HSE06 on r2SCAN geometries gives an O atom (bonded to 3 In and 1 Ga; 3.81 Å from the defect) at interstitial H (charge -1; as H on metal; nearest metals Zn at 1.7 Å, In at 1.9 Å, Zn at 2.4 Å, In at 3.1 Å and Ga at 3.5 Å) in non-crystalline InGaZnO₄ (remark: such values missed their lab check; a learned potential made the glass; usually not the lowest form at this charge) a ¹⁷O C_Q of 2.34 MHz. LAK on r2SCAN geometries gives an O atom (bonded to 1 Ga and 2 Zn; to 1 In, 2 Ga and 1 Zn without the defect; 3.10 Å from the defect) at interstitial H (charge +1; as a hydroxyl; nearest metals Zn at 2.4 Å, In at 2.6 Å, Zn at 2.6 Å, Ga at 2.7 Å and In at 2.8 Å) in amorphous mixed oxide of indium, gallium and zinc in the atomic proportions 2:1:1 (remark: such values missed their lab check; a learned potential made the glass; includes a lasting rearrangement of the glass) a ¹⁷O C_Q of 4.26 MHz. HSE06 on r2SCAN geometries predicts that an O atom (bonded to 2 In and 1 Zn; 3.96 Å from the defect) at interstitial H (charge -1; as a hydroxyl; nearest metals Zn at 2.3 Å, In at 2.6 Å, In at 2.8 Å, Zn at 2.9 Å and In at 2.9 Å) in amorphous mixed oxide of indium, gallium and zinc in the atomic proportions 5:1:6 (remark: such values missed their lab check; a learned potential made the glass; it may ionize in a larger cell; metals trap two of the electrons, and in HSE06 such forms are almost never as stable as charge +1) has a ¹⁷O C_Q of 3.35 MHz. r2SCAN with semicore states predicts that an O atom (bonded to 2 In and 2 Zn at 2.04 to 2.16 Å) in amorphous In-Zn oxide (In:Zn = 1:3) (defect-free, quenched sample 3) (remark: such values missed their lab check; a learned potential made the glass) has a ¹⁷O C_Q of 2.22 MHz. r2SCAN with semicore states gives an O atom (bonded to 2 In and 2 Zn at 2.01 to 2.23 Å) (the higher in coupling of 2 such) in amorphous mixed oxide of indium, gallium and zinc in the atomic proportions 2:1:3 (defect-free, quenched sample 2) (remark: such values missed their lab check; a learned potential made the glass) a ¹⁷O C_Q of 3.42 MHz. LAK on r2SCAN geometries gives an O atom (bonded to 4 In at 2.15 to 2.24 Å) in a-InGaO (In:Ga = 3:1) (defect-free, quenched sample 4) (remark: such values missed their lab check; a learned potential made the glass) a ¹⁷O C_Q of 1.87 MHz. HSE06 on r2SCAN geometries predicts that an O atom (bonded to 4 Zn; 2.97 Å from the defect) at interstitial H (charge -1; as H on metal; nearest metals Zn at 1.6 Å, Zn at 1.9 Å, Zn at 2.4 Å, Zn at 2.4 Å and Zn at 2.9 Å) in amorphous In-Zn oxide (In:Zn = 1:5) (remark: such values missed their lab check; a learned potential made the glass; usually not the lowest form at this charge) has a ¹⁷O C_Q of -2.07 MHz. HSE06 on r2SCAN geometries predicts that an O atom (bonded to 1 In, 2 Ga and 1 Zn; 3.14 Å from the defect) at an O vacancy holding one H (charge -1; as H on metal; the missing O was bonded to 1 In and 2 Zn; nearest metals Zn at 1.6 Å, Zn at 1.9 Å, In at 2.0 Å, Zn at 3.0 Å and Zn at 3.1 Å) in amorphous mixed oxide of indium, gallium and zinc in the atomic proportions 1:1:2 (remark: such values missed their lab check; a learned potential made the glass; it may ionize in a larger cell; metals trap two of the electrons, and in HSE06 such forms are almost never as stable as charge +1) has a ¹⁷O C_Q of 3.37 MHz. LAK on r2SCAN geometries predicts that an O atom (bonded to 4 In; 2.36 Å from the defect) at interstitial H (charge -1; as H on metal; nearest metals In at 1.8 Å, In at 2.0 Å, In at 2.2 Å, In at 3.0 Å and In at 3.4 Å) in non-crystalline In₂O₃ (remark: such values missed their lab check; a learned potential made the glass; usually not the lowest form at this charge; includes a lasting rearrangement of the glass) has a ¹⁷O C_Q of -2.51 MHz. LAK on r2SCAN geometries predicts that an O atom (bonded to 2 In and 1 Ga; 3.98 Å from the defect) at an O vacancy holding one H (charge -1; as H on metal; the missing O was bonded to 3 In and 1 Ga; nearest metals Ga at 1.4 Å, In at 2.0 Å, In at 2.5 Å, In at 3.6 Å and Ga at 3.9 Å) in amorphous mixed oxide of indium, gallium and zinc in the atomic proportions 3:1:1 (remark: such values missed their lab check; a learned potential made the glass; metals trap two of the electrons, and in HSE06 such forms are almost never as stable as charge +1) has a ¹⁷O C_Q of -2.82 MHz. HSE06 on r2SCAN geometries gives an O atom (bonded to 3 In; 3.16 Å from the defect) at an O vacancy holding one H (charge -1; as H on metal; the missing O was bonded to 1 In and 2 Ga; nearest metals Ga at 1.9 Å, Ga at 2.1 Å, In at 2.2 Å, In at 3.5 Å and Ga at 3.7 Å) in a-InGaO (In:Ga = 1:1) (remark: such values missed their lab check; a learned potential made the glass; metals trap two of the electrons, and in HSE06 such forms are almost never as stable as charge +1) a ¹⁷O C_Q of 4.95 MHz. LAK on r2SCAN geometries predicts that an O atom (bonded to 3 In; 3.11 Å from the defect) at an O vacancy (charge 0; the missing O was bonded to 3 In and 1 Ga; nearest metals Ga at 1.6 Å, In at 1.9 Å, In at 2.4 Å, In at 2.4 Å and Ga at 3.5 Å) in amorphous mixed oxide of indium, gallium and zinc in the atomic proportions 2:1:2 (remark: such values missed their lab check; a learned potential made the glass) has a ¹⁷O C_Q of 5.76 MHz. LAK on r2SCAN geometries predicts that an O atom (bonded to 1 In, 1 Ga and 2 Zn; 3.20 Å from the defect) at an O vacancy (charge 0; the missing O was bonded to 1 In, 1 Ga and 1 Zn; nearest metals Ga at 1.5 Å, In at 1.7 Å, Zn at 2.3 Å, In at 3.2 Å and Zn at 3.4 Å) in amorphous mixed oxide of indium, gallium and zinc in the atomic proportions 4:2:3 (remark: such values missed their lab check; a learned potential made the glass) has a ¹⁷O C_Q of 2.05 MHz. r²SCAN gives an O atom (bonded to 4 Ga; 3.21 Å from the defect) at an O vacancy holding one H (charge +1; as H on metal; the missing O was bonded to 4 Ga; nearest metals Ga at 1.8 Å, Ga at 2.1 Å, Ga at 2.2 Å, Ga at 2.3 Å and Ga at 3.4 Å) in amorphous Ga2O3 (remark: such values missed their lab check; a learned potential made the glass) a ¹⁷O C_Q of -1.87 MHz and an electric field gradient asymmetry parameter of 0.34. LAK on r2SCAN geometries gives an O atom (bonded to 2 In and 1 Ga at 1.85 to 2.14 Å) in amorphous In-Ga-Zn oxide (In:Ga:Zn = 2:2:1) (defect-free, quenched sample 7) (remark: such values missed their lab check; a learned potential made the glass) a ¹⁷O C_Q of 5.78 MHz. r2SCAN with semicore states gives an O atom (bonded to 4 In at 2.11 to 2.26 Å) in amorphous mixed oxide of indium, gallium and zinc in the atomic proportions 10:1:1 (defect-free, quenched sample 4) (remark: such values missed their lab check; a learned potential made the glass) a ¹⁷O C_Q of 0.99 MHz. LAK on r2SCAN geometries predicts that an O atom (bonded to 2 In and 2 Ga; 2.73 Å from the defect) at interstitial H (charge +1; as a hydroxyl; nearest metals Ga at 2.4 Å, Zn at 2.6 Å, In at 2.6 Å, Ga at 2.7 Å and Zn at 2.9 Å) in amorphous mixed oxide of indium, gallium and zinc in the atomic proportions 1:3:2 (remark: such values missed their lab check; a learned potential made the glass) has a ¹⁷O C_Q of 3.90 MHz. LAK on r2SCAN geometries predicts that an O atom (bonded to 2 In, 1 Ga and 1 Zn; 2.69 Å from the defect) at interstitial H (charge -1; as H on metal; nearest metals Zn at 1.7 Å, In at 2.0 Å, In at 3.0 Å, Zn at 3.1 Å and In at 3.5 Å) in amorphous In-Ga-Zn oxide (In:Ga:Zn = 5:1:3) (remark: such values missed their lab check; a learned potential made the glass; usually not the lowest form at this charge; the sign means little, as η is near 1) has a ¹⁷O C_Q of 2.28 MHz. LAK on r2SCAN geometries gives an O atom (bonded to 1 In, 1 Ga and 1 Zn at 1.79 to 2.15 Å) in amorphous mixed oxide of indium, gallium and zinc in the atomic proportions 1:2:1 (defect-free, quenched sample 2) (remark: such values missed their lab check; a learned potential made the glass) a ¹⁷O C_Q of 5.13 MHz. HSE06 on r2SCAN geometries gives an O atom (bonded to 1 Ga and 2 Zn; 2.72 Å from the defect) at an O vacancy holding one H (charge +1; as H on metal; the missing O was bonded to 2 Ga and 2 Zn; nearest metals Ga at 1.7 Å, Zn at 2.5 Å, Zn at 2.7 Å, Zn at 3.4 Å and Ga at 3.6 Å) in a-GaZnO (Ga:Zn = 1:2) (remark: such values missed their lab check; a learned potential made the glass; includes a lasting rearrangement of the glass) a ¹⁷O C_Q of 5.26 MHz. HSE06 on r2SCAN geometries gives an O atom (neighbours Zn at 1.88 Å (which has 4 O), Zn at 1.97 Å (5 O), Zn at 2.01 Å (4 O), Ga at 2.15 Å (5 O); 3.74 Å from the defect) at interstitial H (charge -1; as H on metal; nearest metals Zn at 1.6 Å, Zn at 1.7 Å, Zn at 2.7 Å, Zn at 3.0 Å and Zn at 3.0 Å) in amorphous mixed oxide of indium, gallium and zinc in the atomic proportions 1:3:6 (remark: such values missed their lab check; a learned potential made the glass; usually not the lowest form at this charge) a ¹⁷O C_Q of 2.80 MHz and an electric field gradient asymmetry parameter of 0.76. r²SCAN predicts that an O atom (bonded to 1 In and 3 Zn; 3.06 Å from the defect) at an O vacancy holding one H (charge +1; as H on metal; the missing O was bonded to 4 Zn; nearest metals Zn at 2.0 Å, Zn at 2.0 Å, Zn at 2.0 Å, Zn at 3.0 Å and Zn at 3.4 Å) in amorphous mixed oxide of indium, gallium and zinc in the atomic proportions 1:1:4 (remark: such values missed their lab check; a learned potential made the glass) has a ¹⁷O C_Q of 4.54 MHz and an electric field gradient asymmetry parameter of 0.56.